{"compound": "rhombohedral CsNa2As (cesium sodium arsenide)", "space_group": "R-3m", "method": "MACE-MPA-0 (machine-learned potential)", "VRH shear modulus G [GPa]": 9.15, "Young's modulus (Voigt–Reuss–Hill average) [GPa]": 21.42, "energy difference ΔE with respect to the Pmmn phase [meV per atom]": 21.09, "isotropic Poisson ratio (VRH)": 0.171, "polycrystalline longitudinal sound velocity [km/s]": 2.787, "aggregate shear-wave velocity VS [km/s]": 1.756}
{"compound": "monoclinic ordered HgSe0.75S0.25", "space_group": "Cc", "method": "PET-MAD-S 1.6+D3(BJ) (machine-learned potential)", "VRH shear modulus G [GPa]": 10.33, "Young's modulus (Voigt–Reuss–Hill average) [GPa]": 26.83, "frequency of the highest optical mode at Γ in the computed cell [cm^-1]": 319.4, "energy per atom referenced to the Pm atomic arrangement [meV per atom]": -0.595, "isotropic Poisson ratio (VRH)": 0.298}
{"compound": "trigonal RbNaGeF6", "space_group": "P312", "method": "DFT-PBEsol", "VRH shear modulus G [GPa]": 10.50, "Young's modulus (Voigt–Reuss–Hill average) [GPa]": 27.56, "elastic stiffness constant C11 [GPa]": 45.04, "elastic stiffness constant C12 [GPa]": 24.53, "elastic stiffness constant C13 [GPa]": 15.86}
{"compound": "monoclinic TiAl5TaFe2 intermetallic", "space_group": "Cm", "method": "PET-OMat-S (machine-learned potential)", "VRH shear modulus G [GPa]": 47.58, "Young's modulus (Voigt–Reuss–Hill average) [GPa]": 124.9, "isotropic Poisson ratio (VRH)": 0.312, "polycrystalline longitudinal sound velocity [km/s]": 5.424, "aggregate shear-wave velocity VS [km/s]": 2.833, "Debye temperature from elastic constants [K]": 384.4}
{"compound": "CuIn2S4", "space_group": "I-4", "method": "MACE-MPA-0 (machine-learned potential)", "VRH shear modulus G [GPa]": 9.39, "Young's modulus (Voigt–Reuss–Hill average) [GPa]": 23.69, "elastic stiffness constant C11 [GPa]": 19.77, "elastic stiffness constant C12 [GPa]": 16.60, "elastic stiffness constant C13 [GPa]": 12.12, "elastic stiffness constant C33 [GPa]": 27.95}
{"compound": "hexagonal Sc6FeSe2 (scandium iron selenide)", "space_group": "P-62m", "method": "SevenNet-0 (machine-learned potential)", "VRH shear modulus G [GPa]": 25.69, "Young's modulus (Voigt–Reuss–Hill average) [GPa]": 69.15, "elastic stiffness constant C11 [GPa]": 96.42, "elastic stiffness constant C12 [GPa]": 58.20, "elastic stiffness constant C13 [GPa]": 58.42, "elastic stiffness constant C33 [GPa]": 138.5}
{"compound": "monoclinic Cu4CdSi2S7", "space_group": "C2", "method": "MACE-MPA-0 (machine-learned potential)", "VRH shear modulus G [GPa]": 28.76, "Young's modulus (Voigt–Reuss–Hill average) [GPa]": 76.31, "isotropic Poisson ratio (VRH)": 0.327, "polycrystalline longitudinal sound velocity [km/s]": 5.230, "aggregate shear-wave velocity VS [km/s]": 2.653, "Debye temperature from elastic constants [K]": 333.0}
{"compound": "trigonal LiLaPt2Al2 intermetallic", "space_group": "P-3m1", "method": "PET-MAD-S 1.6 (machine-learned potential)", "VRH shear modulus G [GPa]": 26.85, "Young's modulus (Voigt–Reuss–Hill average) [GPa]": 72.67, "elastic stiffness constant C11 [GPa]": 139.7, "elastic stiffness constant C12 [GPa]": 76.08, "elastic stiffness constant C13 [GPa]": 55.76, "elastic stiffness constant C33 [GPa]": 103.5}
{"compound": "orthorhombic Cu2CdSnSe4 (copper cadmium tin selenide)", "space_group": "Pmm2", "method": "PET-OMat-S (machine-learned potential)", "VRH shear modulus G [GPa]": 17.99, "Young's modulus (Voigt–Reuss–Hill average) [GPa]": 48.35, "isotropic Poisson ratio (VRH)": 0.344, "polycrystalline longitudinal sound velocity [km/s]": 3.711, "aggregate shear-wave velocity VS [km/s]": 1.810, "Debye temperature from elastic constants [K]": 205.7}
{"compound": "tetragonal Nb5Se4 (niobium selenide)", "space_group": "I4/m", "system": "same cell size and shape as Hf5Se4", "method": "SevenNet-l3i5 (machine-learned potential)", "VRH shear modulus G [GPa]": 26.83, "Young's modulus (Voigt–Reuss–Hill average) [GPa]": 63.74, "elastic stiffness constant C11 [GPa]": 50.47, "elastic stiffness constant C12 [GPa]": 19.99, "elastic stiffness constant C13 [GPa]": 24.96, "elastic stiffness constant C33 [GPa]": 71.69}
{"compound": "rhombohedral Eu3SnSeTe3", "space_group": "R3m", "method": "MACE-MPA-0 (machine-learned potential)", "VRH shear modulus G [GPa]": 22.68, "Young's modulus (Voigt–Reuss–Hill average) [GPa]": 57.09, "elastic stiffness constant C11 [GPa]": 67.82, "elastic stiffness constant C12 [GPa]": 20.61, "elastic stiffness constant C13 [GPa]": 29.78, "elastic stiffness constant C33 [GPa]": 58.29}
{"compound": "triclinic C10H6Br6N2O2", "space_group": "P-1", "method": "SevenNet-0+D3(BJ) (machine-learned potential)", "remark": "doubtful: it relaxed to a cell whose proportions differ from the given one's by over 8%", "VRH shear modulus G [GPa]": 4.65, "Young's modulus (Voigt–Reuss–Hill average) [GPa]": 12.06, "isotropic Poisson ratio (VRH)": 0.298}
{"compound": "monoclinic MoP2 (molybdenum phosphide)", "space_group": "C2/m", "method": "SevenNet-l3i5 (machine-learned potential)", "VRH shear modulus G [GPa]": 60.95, "Young's modulus (Voigt–Reuss–Hill average) [GPa]": 163.4, "isotropic Poisson ratio (VRH)": 0.340, "polycrystalline longitudinal sound velocity [km/s]": 6.544, "aggregate shear-wave velocity VS [km/s]": 3.220, "Debye temperature from elastic constants [K]": 437.8}
{"compound": "rhombohedral Ca2ScBiO6 (calcium scandium bismuth oxide)", "space_group": "R-3", "method": "MACE-MPA-0 (machine-learned potential)", "VRH shear modulus G [GPa]": 64.95, "Young's modulus (Voigt–Reuss–Hill average) [GPa]": 166.7, "elastic stiffness constant C11 [GPa]": 240.5, "elastic stiffness constant C12 [GPa]": 109.5, "elastic stiffness constant C13 [GPa]": 80.87, "elastic stiffness constant C33 [GPa]": 161.7}
{"compound": "monoclinic K2CaTiSe4 (potassium calcium titanium selenide)", "space_group": "P2/m", "method": "PET-MAD-S 1.6 (machine-learned potential)", "VRH shear modulus G [GPa]": 25.14, "Young's modulus (Voigt–Reuss–Hill average) [GPa]": 62.22, "isotropic Poisson ratio (VRH)": 0.238, "polycrystalline longitudinal sound velocity [km/s]": 4.423, "aggregate shear-wave velocity VS [km/s]": 2.594, "Debye temperature from elastic constants [K]": 286.2}
{"compound": "BaPbI", "space_group": "R-3m", "method": "vdW-DF-cx", "VRH shear modulus G [GPa]": 7.67, "Young's modulus (Voigt–Reuss–Hill average) [GPa]": 20.14, "elastic stiffness constant C11 [GPa]": 34.81, "elastic stiffness constant C12 [GPa]": 19.69, "elastic stiffness constant C13 [GPa]": 12.91, "elastic stiffness constant C33 [GPa]": 16.97}
{"compound": "HfMnPt2", "space_group": "P4/mmm", "method": "PET-OMat-S (machine-learned potential)", "VRH shear modulus G [GPa]": 80.29, "Young's modulus (Voigt–Reuss–Hill average) [GPa]": 204.2, "elastic stiffness constant C11 [GPa]": 202.4, "elastic stiffness constant C12 [GPa]": 93.00, "elastic stiffness constant C13 [GPa]": 122.8, "elastic stiffness constant C33 [GPa]": 297.9}
{"compound": "α-AgGaO2", "space_group": "R-3m", "method": "DFT (LDA)", "VRH shear modulus G [GPa]": 53.76, "Young's modulus (Voigt–Reuss–Hill average) [GPa]": 146.0, "elastic stiffness constant C11 [GPa]": 264.5, "elastic stiffness constant C12 [GPa]": 98.53, "elastic stiffness constant C13 [GPa]": 94.62}
{"compound": "monoclinic Ta2V2CrRh intermetallic", "space_group": "Cm", "method": "PET-OMat-S (machine-learned potential)", "VRH shear modulus G [GPa]": 74.07, "Young's modulus (Voigt–Reuss–Hill average) [GPa]": 198.6, "frequency of the highest optical mode at Γ in the computed cell [cm^-1]": 288.3, "energy per atom referenced to the Amm2 atomic arrangement [meV per atom]": 12.69, "isotropic Poisson ratio (VRH)": 0.341, "polycrystalline longitudinal sound velocity [km/s]": 5.161}
{"compound": "tetragonal Cr3FeCo4 intermetallic", "space_group": "I4/mmm", "method": "MACE-MPA-0 (machine-learned potential)", "VRH shear modulus G [GPa]": 107.5, "Young's modulus (Voigt–Reuss–Hill average) [GPa]": 273.9, "isotropic Poisson ratio (VRH)": 0.274, "polycrystalline longitudinal sound velocity [km/s]": 6.357, "aggregate shear-wave velocity VS [km/s]": 3.547, "Debye temperature from elastic constants [K]": 530.8}
{"compound": "Fe6Co2MnNi", "space_group": "P4mm", "method": "MACE-MPA-0 (machine-learned potential)", "VRH shear modulus G [GPa]": 80.87, "Young's modulus (Voigt–Reuss–Hill average) [GPa]": 208.8, "elastic stiffness constant C11 [GPa]": 225.5, "elastic stiffness constant C12 [GPa]": 149.5, "elastic stiffness constant C13 [GPa]": 136.6, "elastic stiffness constant C33 [GPa]": 204.3}
{"compound": "orthorhombic MgWMn2B4 (magnesium tungsten manganese boride)", "space_group": "Pmmm", "system": "same cell size and shape as MgCrMn2B4", "method": "SevenNet-l3i5 (machine-learned potential)", "VRH shear modulus G [GPa]": 86.30, "Young's modulus (Voigt–Reuss–Hill average) [GPa]": 234.0, "isotropic Poisson ratio (VRH)": 0.356, "polycrystalline longitudinal sound velocity [km/s]": 6.781, "aggregate shear-wave velocity VS [km/s]": 3.209, "Debye temperature from elastic constants [K]": 517.8}
{"compound": "cubic VRhTe (vanadium rhodium telluride)", "space_group": "F-43m", "method": "SevenNet-l3i5 (machine-learned potential)", "VRH shear modulus G [GPa]": 16.62, "Young's modulus (Voigt–Reuss–Hill average) [GPa]": 46.94, "elastic stiffness constant C11 [GPa]": 104.2, "elastic stiffness constant C12 [GPa]": 82.00, "elastic stiffness constant C44 [GPa]": 21.77, "isotropic Poisson ratio (VRH)": 0.412}
{"compound": "trigonal Sr2Ni3 intermetallic", "space_group": "P-3m1", "method": "SevenNet-l3i5 (machine-learned potential)", "VRH shear modulus G [GPa]": 21.94, "Young's modulus (Voigt–Reuss–Hill average) [GPa]": 58.31, "elastic stiffness constant C11 [GPa]": 124.8, "elastic stiffness constant C12 [GPa]": 68.49, "elastic stiffness constant C13 [GPa]": 12.38, "elastic stiffness constant C33 [GPa]": 95.64}
{"compound": "Fe6BSi2", "space_group": "P-62m", "method": "PET-OMat-S (machine-learned potential)", "VRH shear modulus G [GPa]": 85.33, "Young's modulus (Voigt–Reuss–Hill average) [GPa]": 222.4, "elastic stiffness constant C11 [GPa]": 304.0, "elastic stiffness constant C12 [GPa]": 164.7, "elastic stiffness constant C13 [GPa]": 135.9, "elastic stiffness constant C33 [GPa]": 238.6}
{"compound": "hexagonal BaPdSb (barium palladium antimonide)", "space_group": "P63/mmc", "method": "PET-OMat-S (machine-learned potential)", "VRH shear modulus G [GPa]": 17.56, "Young's modulus (Voigt–Reuss–Hill average) [GPa]": 47.14, "elastic stiffness constant C11 [GPa]": 88.83, "elastic stiffness constant C12 [GPa]": 61.67, "elastic stiffness constant C13 [GPa]": 27.26, "elastic stiffness constant C33 [GPa]": 61.19}
{"compound": "hexagonal Kr", "space_group": "P63/mmc", "method": "PET-OMat-S+D3(BJ) (machine-learned potential)", "VRH shear modulus G [GPa]": 1.01, "Young's modulus (Voigt–Reuss–Hill average) [GPa]": 2.80, "energy relative to the face-centred cubic (fcc) structure [meV per atom]": 0.35, "isotropic Poisson ratio (VRH)": 0.383}
{"compound": "tetragonal CoPtNi2Ag4 intermetallic", "space_group": "I4mm", "method": "PET-OMat-S (machine-learned potential)", "VRH shear modulus G [GPa]": 39.46, "Young's modulus (Voigt–Reuss–Hill average) [GPa]": 107.3, "elastic stiffness constant C11 [GPa]": 158.4, "elastic stiffness constant C12 [GPa]": 126.0, "elastic stiffness constant C13 [GPa]": 109.0, "elastic stiffness constant C33 [GPa]": 152.2}
{"compound": "tetragonal Pt5Ni4Cu intermetallic", "space_group": "P4/mmm", "method": "EAM (force field)", "VRH shear modulus G [GPa]": 56.50, "Young's modulus (Voigt–Reuss–Hill average) [GPa]": 155.6, "elastic stiffness constant C11 [GPa]": 297.5, "elastic stiffness constant C12 [GPa]": 151.1, "elastic stiffness constant C13 [GPa]": 191.9, "elastic stiffness constant C33 [GPa]": 235.7}
{"compound": "tetragonal Mg7MnO8 (magnesium manganese oxide)", "space_group": "P4/mmm", "method": "rigid-ion Morse (force field)", "VRH shear modulus G [GPa]": 97.18, "Young's modulus (Voigt–Reuss–Hill average) [GPa]": 243.0, "elastic stiffness constant C11 [GPa]": 284.8, "elastic stiffness constant C12 [GPa]": 100.2, "elastic stiffness constant C13 [GPa]": 100.6, "elastic stiffness constant C33 [GPa]": 286.9}
{"compound": "Mg2AsN3", "space_group": "Cmc21", "method": "PET-OMat-S (machine-learned potential)", "VRH shear modulus G [GPa]": 71.97, "Young's modulus (Voigt–Reuss–Hill average) [GPa]": 181.5, "isotropic Poisson ratio (VRH)": 0.261, "polycrystalline longitudinal sound velocity [km/s]": 7.758, "aggregate shear-wave velocity VS [km/s]": 4.412, "Debye temperature from elastic constants [K]": 631.0}
{"compound": "orthorhombic Fe5Co5PtNi intermetallic", "space_group": "Imm2", "method": "MACE-MPA-0 (machine-learned potential)", "VRH shear modulus G [GPa]": 78.00, "Young's modulus (Voigt–Reuss–Hill average) [GPa]": 207.1, "isotropic Poisson ratio (VRH)": 0.328, "polycrystalline longitudinal sound velocity [km/s]": 5.650, "aggregate shear-wave velocity VS [km/s]": 2.860, "Debye temperature from elastic constants [K]": 416.8}